Calculated properties

Task: estimate the optB88-vdW result for Sn₂SSe (space group P4/mmm).
Answer: formation energy -0.51 eV per atom

Q: What does LDA give for Hg₂AsI (space group R3m)?
A: The formation energy is -0.16 eV per atom.

Q: What does PBE give for NaMgLaMoO₆ (space group F4̄3m)?
A: The formation energy is -2.51 eV per atom.

Task: estimate the PET-OMat-S (machine-learned potential) result for Ni4SiTi3 (space group Pm).
Answer: formation energy -0.47 eV per atom

Q: What does PBEsol give for Al3BN4 (space group Pm)?
A: The formation energy is -1.26 eV per atom.

Q: What does SCAN give for ZrN (space group P6₃/mmc)?
A: The formation energy is -1.96 eV per atom.
In the lab, ZrN (rock-salt, Fm-3m) shows a formation enthalpy of -88 kcal/mol (298 K).

Task: estimate the r2SCAN result for Ru₂CoPdSi₈ (space group R3̄m) (remark: doubtful: it includes the strain energy of another functional's geometry).
Answer: formation energy -0.28 eV per atom

Task: estimate the PET-MAD-S 1.6 (machine-learned potential) result for InGaAl₂P₄ (space group Amm2).
Answer: formation energy -0.57 eV per atom

Task: estimate the PET-OMAD-S (machine-learned potential) result for TaSiC₂ (space group P6₃mc).
Answer: formation energy 0.07 eV per atom

Q: What does rev-vdW-DF2 give for WMoO4 (space group P-6m2)?
A: The formation energy is -2.07 eV per atom.

Q: What does r2SCAN give for HfCu₂Al (space group P4mm)?
A: The formation energy is -0.21 eV per atom.

Q: What does PBE+D3(BJ) give for WMoTe₄ (space group P2₁/m)?
A: The formation energy is -0.16 eV per atom.